* silver gallium vanadium oxide AgGa$_2$VO$_6$ (C2/c): r²SCAN shifted to the HSE06 gap refractive index at 589 nm (nearly perpendicular to the bc plane) 1.96, refractive index at 589 nm (at 3° from c) 2.03, refractive index at 589 nm (along b) 2.03
* C$_{23}$H$_{28}$NO$_3$P (P1): r²SCAN+rVV10 shifted to the HSE06 gap refractive index at 589 nm (at 44° from c) 1.65, refractive index at 589 nm (at 32° from a) 1.75, refractive index at 589 nm (at 50° from c) 1.83
* Rb2RuO2F4 (C2/m): r²SCAN shifted to the HSE06 gap refractive index at 589 nm (at 40° from c) 1.61, refractive index at 589 nm (along b) 1.63, refractive index at 589 nm (at 41° from a) 2.30
* SrAlH4I (C2/m): r²SCAN shifted to the HSE06 gap refractive index at 589 nm (at 27° from a) 1.92, refractive index at 589 nm (along b) 1.94, refractive index at 589 nm (at 27° from c) 1.95
* aluminum rhodium oxide AlRhO$_3$ (P6$_3$/mmc): r²SCAN shifted to the HSE06 gap refractive index at 589 nm (across c) 2.39, refractive index at 589 nm (along c) 2.12
* BaPbCr2O8 (C2/m): r²SCAN shifted to the HSE06 gap refractive index at 589 nm (at 9° from a) 2.10, refractive index at 589 nm (nearly perpendicular to the ab plane) 2.20, refractive index at 589 nm (along b) 2.23
* KUO$_3$I (P2$_1$/m): r²SCAN shifted to the HSE06 gap refractive index at 589 nm (at 18° from a) 1.95, refractive index at 589 nm (at 28° from c) 2.24, refractive index at 589 nm (along b) 2.31
* Ag$_2$Sc$_2$GeO$_6$ (C2/m): r²SCAN shifted to the HSE06 gap refractive index at 589 nm (perpendicular to the ab plane) 2.00, refractive index at 589 nm (along a) 2.06, refractive index at 589 nm (along b) 2.09